First-principles data

* clean W(110), SiH2I2 adsorbed on a full inhibitor layer of (dimethylamino)trimethylsilane (bound by SiMe3(NMe2) → SiC5H14N* + ½ H2; 2.0 per nm²), cell footprint 1.48 nm²: r2SCAN+rVV10 shortest distance from the molecule's Si to an inhibitor's H 2.82 Å, height of the precursor's Si above the undisturbed layer's top heavy atom 1.2 Å, net Bader charge of the adsorbed molecule 0.02 e